First-principles data

- Sc5YN6 in C2/m: DFT (r2SCAN) average of the 6 shortest interatomic distances from the Y site 2.349 Å
- LuYTa2O8 in P2: DFT (PBE) average of the 6 shortest interatomic distances from the Y site 2.305 Å
- Ag2YPS4 in C2/m: DFT (PBEsol) average of the 6 shortest interatomic distances from the Y site 2.705 Å
- Sc2YN3 in C2/m: DFT (PBEsol) average of the 6 shortest interatomic distances from the Y site 2.356 Å
- YAlN2 in Pm: DFT (PBEsol) average of the 6 shortest interatomic distances from the Y site 2.361 Å
- YLuO3 in P21/m: DFT (PBEsol) average of the 6 shortest interatomic distances from the Y site 2.306 Å
- Sc2YGaSiO8 in Cm: DFT (PBEsol) average of the 6 shortest interatomic distances from the Y site 2.242 Å
- YScAl2O6 in P21/c: DFT (PBEsol) average of the 6 shortest interatomic distances from the Y site 2.307 Å
- Sc2InYN4 in P2/m: DFT (PBE) average of the 6 shortest interatomic distances from the Y site 2.384 Å
- La2YAlO6 in C2/m: DFT (r2SCAN) average of the 6 shortest interatomic distances from the Y site 2.219 Å
- Y2TaNbO8 in P2: DFT (PBEsol) average of the 6 shortest interatomic distances from the Y site 2.312 Å
- Y3InAlN5 in Cm: DFT (r2SCAN) average of the 6 shortest interatomic distances from the Y site 2.434 Å
- Sc2In3YN6 in Cm: DFT (PBE) average of the 6 shortest interatomic distances from the Y site 2.353 Å
- Y2SiGeO7 in Cm: DFT (PBEsol) average of the 6 shortest interatomic distances from the Y site 2.260 Å
- Sc5Y2N7 in C2/m: DFT (PBEsol) average of the 6 shortest interatomic distances from the Y site 2.352 Å